First-principles data

Task: estimate the r2SCAN result for N on O's site in amorphous InGaZnO4 (cooled at 3 K/ps) (at an O site originally bonded to Zn at 1.96 Å, Ga at 2.02 Å, In at 2.19 Å, In at 2.26 Å) (remark: a learned potential made the glass; not checked against measurements, and a related check on crystals missed; the RPA puts such levels lower in energy; one site in one model).
Answer: (+1/-1) CTL below the CBM 0.73 eV